| Crystal | Symmetry | Functional | Remark | Result |
|---|---|---|---|---|
| Pd12Cu3Au | No. 123 | r2SCAN | metallic, and in good metals electrons carry most of the heat | bulk over shear modulus 3.57; longitudinal sound speed 4.54 km/s; transverse sound speed 2.05 km/s; mean sound speed 2.31 km/s; Debye temperature 282 K; minimum lattice thermal conductivity 0.81 W/(m K) |
| ScCo2NiC | No. 123 | r2SCAN | - | quadrupole coupling size (Co) 44.5 MHz; highest NQR line (Co) 9.40 MHz; field gradient Vzz (Ni) -1.42 ×10²¹ V/m²; field gradient's asymmetry (Ni) 0.00; quadrupole coupling size (Ni) 5.56 MHz; highest NQR line (Ni) 2.78 MHz |
| thiourea (CH4N2S) | No. 62 | r2SCAN+rVV10 | - | mean Bader charge (C) 0.97 e; mean Bader charge (H) 0.46 e; mean Bader charge (N) -1.30 e; mean Bader charge (S) -0.22 e |
| Co2NiInC | No. 123 | r2SCAN | - | quadrupole coupling size (Ni) 6.33 MHz; highest NQR line (Ni) 3.16 MHz; field gradient Vzz (In) -2.75 ×10²¹ V/m²; field gradient's asymmetry (In) 0.00; quadrupole coupling size (In) 51.3 MHz; highest NQR line (In) 8.55 MHz |